Crystal; Symmetry; Case; Functional; Remark; Energy of substitution [eV]
Sn5Ge5Si2; P3m1; C substituting for Ge (site 1 of 5), 1 in 15; r2SCAN+rVV10+SOC; -; 1.99
ZrNb5C5; P-1; Hf_{Nb} (site 2 of 3), 1-in-15 replacement; r2SCAN+SOC; doubtful: it includes the strain energy of another functional's geometry; -0.60
Y6AsSe5; C2/m; Cl_{Se} (site 2 of 3), 1-in-15 replacement; DFT-r2SCAN; -; 1.35
MgHg3Te4; P-43m; Ga substituting for Hg, 1 in 12; DFT-PBEsol; doubtful; -0.09